First-principles data

With r2SCAN, we obtain for C on O's site next to interstitial F in monoclinic ZrO2 (P21/c) (remark: C_O–F_i(+3) can rearrange into a lower defect; C_O–F_i(+2) can rearrange into a lower defect; C_O–F_i can rearrange into a lower defect) a (+3/+2) charge transition level above the VBM of 2.18 eV. Calculations on Pd on Zn's site in ZnPdF6 (R-3) with HSE06 (remark: further charges may be stable) yield a (+2/+1) charge transition level above the VBM of 0.50 eV, a (+2/+1) charge transition level below the CBM of 3.37 eV, a (+1/0) charge transition level above the VBM of 1.72 eV and a (+1/0) charge transition level below the CBM of 2.14 eV. With r²SCAN with HSE06 band edges, we obtain for C on O's site in monazite-type BiPO4 (P21/c) (site 4e at 0.35 0.6 0.04) (remark: further charges may be stable) a (+4/0) charge transition level above the VBM of 2.60 eV, a (+4/0) charge transition level below the CBM of 2.73 eV, a (0/-1) charge transition level above the VBM of 2.74 eV, a (0/-1) charge transition level below the CBM of 2.59 eV, a (-1/-2) charge transition level above the VBM of 2.83 eV and a (-1/-2) charge transition level below the CBM of 2.50 eV. Calculations on a fluorine-for-tellurium substitution in CsTmZnTe$_{3}$ (Cmcm, #63) (Wyckoff site 8f, x = 0, y = 0.38, z = 0.55) with r²SCAN+rVV10 with HSE06 band edges (remark: 4f levels left out) yield a (+1/-1) charge transition level above the VBM of 1.35 eV and a (+1/-1) charge transition level below the CBM of 0.74 eV. With DD-RSH-CAM, we obtain for a sulfur-for-oxygen substitution in HfO$_{2}$ (Pca2$_{1}$, #29) (4a site at (0.13, 0.43, 0.36)) a (+4/+2) charge transition level above the VBM of 1.92 eV, a (+4/+2) charge transition level below the CBM of 5.26 eV, a (+2/0) charge transition level above the VBM of 2.71 eV and a (+2/0) charge transition level below the CBM of 4.48 eV. Calculations on a palladium vacancy in Ta$_{2}$Pd$_{3}$Se$_{8}$ (Pbam, #55) (2a site at (0, 0, 0)) with HSE06 yield a (+2/+1) charge transition level above the VBM of 0.44 eV, a (+2/+1) charge transition level below the CBM of 0.80 eV, a (+1/0) charge transition level above the VBM of 0.57 eV, a (+1/0) charge transition level below the CBM of 0.67 eV, a (0/-1) charge transition level above the VBM of 0.80 eV and a (0/-1) charge transition level below the CBM of 0.43 eV. With DD-RSH-CAM, we obtain for interstitial H in Sc4In2O9 (P-3c1) a (+1/-1) charge transition level above the VBM of 5.04 eV and a (+1/-1) charge transition level below the CBM of 1.47 eV. With HSE06, we obtain for Ba vacancy in RbBaScSi3O9 (P21/c) (remark: further charges may be stable) a (0/-1) charge transition level above the VBM of 0.81 eV, a (0/-1) charge transition level below the CBM of 5.69 eV, a (-1/-2) charge transition level above the VBM of 1.18 eV and a (-1/-2) charge transition level below the CBM of 5.32 eV. Calculations on an oxygen interstitial in BaNb$_{2}$O$_{6}$ (Pbam, #55) with HSE06 yield a (+2/0) charge transition level above the VBM of 1.30 eV, a (+2/0) charge transition level below the CBM of 2.78 eV, a (0/-2) charge transition level above the VBM of 2.21 eV and a (0/-2) charge transition level below the CBM of 1.87 eV. With PBE0, we obtain for the aluminum-vacancy pair (Al$_{Sc}$–V$_{O}$) in cubic Sc$_{2}$O$_{3}$ (remark: at or just beyond a band edge in HSE06) a (-1/-2) charge transition level above the VBM of 6.10 eV and a (-1/-2) charge transition level below the CBM of 0.35 eV. Calculations on a sulfur interstitial in Ag$_{3}$Cu$_{3}$P$_{2}$S$_{8}$ (P1, #1) with HSE06 yield a (+1/0) charge transition level above the VBM of 0.39 eV, a (+1/0) charge transition level below the CBM of 1.95 eV, a (0/-2) charge transition level above the VBM of 2.02 eV and a (0/-2) charge transition level below the CBM of 0.31 eV. With HSE06, we obtain for a fluorine-for-oxygen substitution in Ni$_{2}$Sc$_{2}$O$_{7}$ (Fd$\bar{3}$m, #227) (Wyckoff site 48f, x = 0.34, y = 0.12, z = 0.12) (remark: further charges may be stable) a (+1/0) charge transition level above the VBM of 1.24 eV and a (+1/0) charge transition level below the CBM of 0.77 eV.